Simulation summary

1. bare Al(111), reaction Pt(MeCp)Me3 → Pt(MeCp)Me2* + Me* (dissociative adsorption), 1.10 nm² cell: r2SCAN+rVV10 d(Pt–C) at the TS (bond cleaved) 2.92 angstrom, lower bound on the TS imaginary frequency 78 cm-1